Simulation summary

In-Ga-Zn oxide (amorphous, 3:2:1 metal atomic ratio), Ga atom (with a share of the trapped electrons; neighbours O at 1.87, 1.90 and 2.02 Å; nearest metal Zn at 2.52 Å; 3.63 Å from the defect) at interstitial H (charge -1; as a hydroxyl; nearest metals Ga at 2.4 Å, In at 2.8 Å, Zn at 2.9 Å, Zn at 3.0 Å and Ga at 3.6 Å) by r²SCAN ΔSCF (remark: not checked against measurements; a learned potential made the glass; it may ionize in a larger cell; metals trap two of the electrons, and in HSE06 such forms are almost never as stable as charge +1; includes a lasting rearrangement of the glass; without the cell's charged background, about 0.2 eV higher per unit of positive charge) => Ga 2p core-level binding energy shift relative to the Ga average in the defect-free film -0.86 eV